Calculated properties

[vdW-DF-cx] tetragonal BaSr₂Zn (P4mm, No. 99) (remark: doubtful): mean Fermi velocity = 3.437 10⁵ m/s
[r2SCAN+SOC] L12 Pt3Ag (Pm-3m), Sc substituting for Ag, 1 in 8: substitution energy = -4.48 eV
[HISS+SOC] Li3NbO4 (I4/mmm), (100) surface, 10.2 Å film: electron affinity = 4.15 eV
[HSE12s] orthorhombic Li₂TaNbO₆ (Pmm2, No. 25): calculated widest gap near the Fermi level = 3.764 eV, calculated gap between filled and empty levels = 3.764 eV
[DFT (r2SCAN)] orthorhombic Sr₂Ti₂Bi₂OF₂ (Fmmm, No. 69), Se atom occupying a Bi lattice site (Se_Bi), substitution level 1/8: lattice constant a = 5.814 Å, lattice constant b = 5.813 Å, lattice constant c = 21.27 Å, mean distance from the doped site to its 4 nearest neighbours = 2.768 Å, change in volume per atom = -1.641 %
[HLE16] monoclinic BaAgBiTe₃ (P2₁/m, No. 11): mean electron mass = 0.34 electron masses
[DFT-PBEsol] ScPd2Cu, (100) film, about 10 Å thick ({110} on the underlying tetragonal axes), with Au for the outermost Cu: density of states within about 0.2 eV of the Fermi level = 0.432 states/eV per atom
[DFT (r2SCAN)] monoclinic CaCoGa₄ (P2₁/m, No. 11), neutral Ca vacancy defect (Vac_Ca), 24-atom host supercell, chemical potentials taken from the elemental phases: defect formation energy = 2.93 eV
[r2SCAN+D3(BJ)] monoclinic VPt₂SSe₅ (Cm, No. 8), sheet, 1-layer (remark: doubtful): electron affinity = 5.01 eV
[DFT-PBEsol] Sc₂Au₂Zn₃, (100) film, slab thickness of about 9 Å, indexed in the ordered cell, Au atoms nearest the surface replaced with Pt: density of states within about 0.2 eV of the Fermi level = 0.581 states/eV per atom
[PET-OMat-S+D3(BJ) (machine-learned potential)] trigonal La₂SnI₂ (P3̄m1, No. 164), sheet, 1-layer: energy of formation = -1.34 eV per atom
[DFT (r2SCAN)] HfNbAg, (100) film, thickness: approx. 8 Å: density of states within about 0.2 eV of the Fermi level = 0.772 states/eV per atom
[r2SCAN+rVV10] orthorhombic CoTeBr (Pmmn, No. 59): volume = 23.1 Å³ per atom
[r2SCAN+rVV10] tetragonal Ti₆CoCu(1 0 0) slab (I4/mmm, No. 139), slab thickness = 6.3 Å: density of states within about 0.2 eV of the Fermi level = 1.269 states/eV per atom
[HSE06+D3(BJ)] triclinic Sb₁₂P₂Se₁₄Te₇ (P1, No. 1), closely spaced impurity pair: calculated widest gap near the Fermi level = 0.445 eV, calculated gap between filled and empty levels = 0.445 eV
[DFT-PBEsol] monoclinic ScMo₅(1 0 0) slab (C2/m, No. 12), slab thickness = 14.3 Å: surface energy = 3.34 J/m²
[DFT-PBEsol] orthorhombic AgMnSnSe₄ (Imma, No. 74), neutral Se vacancy defect (Vac_Se) (next to 1 Ag, 1 Mn and 2 Sn), 28-atom host supercell, chemical potentials taken from the elemental phases: defect formation energy = 1.79 eV
[DFT-PBEsol] LaZnSi (F222): calculated band gap = 0.00 eV
[SevenNet-l3i5 (machine-learned potential)] cubic UN₂ (Fm3̄m, No. 225), As atom occupying a N lattice site (As_N), substitution level 1/32: substitution energy = 3.70 eV
[hybrid DFT (HSE06)] hexagonal Zr₄GaSnN₂ (P6̄m2, No. 187), neutral Sn vacancy defect (Vac_Sn), 32-atom host supercell: density of states within about 0.4 eV of the Fermi level = 0.355 states/eV per atom
[DFT-PBEsol] tetragonal ScRu₂P₂ (I4/mmm, No. 139): volume = 14.5 Å³ per atom
[PET-OMat-S (machine-learned potential)] orthorhombic LaIrAl (Pnma, No. 62), neutral Al vacancy defect (Vac_Al), 24-atom host supercell, chemical potentials taken from the elemental phases: defect formation energy = 1.96 eV
[r2SCAN+rVV10] tetragonal SrHfO₃ (I4/mcm, No. 140), Cu atom occupying a Hf lattice site (Cu_Hf), substitution level 1/6: calculated widest gap near the Fermi level = 3.238 eV, calculated gap between filled and empty levels = 0.000 eV [measured: undoped SrHfO3 (cubic perovskite, Pm-3m): band gap = 6.1 eV]
[AM05] hexagonal V₂AlN(112̄0) slab (P6₃/mmc, No. 194), slab thickness = 7.1 Å: density of states within about 0.2 eV of the Fermi level = 0.804 states/eV per atom